Cu2InGaSe4 (I-42m) by r²SCAN → mean Bader charge (Cu) 0.41 e, mean Bader charge (In) 1.12 e, mean Bader charge (Ga) 1.05 e, mean Bader charge (Se) -0.75 e
La2Pd9Al16 (Immm) by r²SCAN → states at the Fermi level per eV per atom of its element (La 5d) 0.55, states at the Fermi level per eV per atom of its element (La 4f) 0.070, states at the Fermi level per eV per atom of its element (Pd 4d) 0.12, states at the Fermi level per eV per atom of its element (Al 3p) 0.22
TiAuAl (F-43m) by r²SCAN + spin-orbit coupling → valence spin splitting 9 meV, conduction spin splitting 9 meV, conduction spin splitting coefficient α 0.22 eV Å
AgCoSe2 (R3m) by r²SCAN → field gradient Vzz (Ag) -10.3 ×10²¹ V/m², field gradient's asymmetry (Ag) 0.00, field gradient Vzz (Co) 2.81 ×10²¹ V/m², field gradient's asymmetry (Co) 0.00, quadrupole coupling size (Co) 28.5 MHz, highest NQR line (Co) 6.11 MHz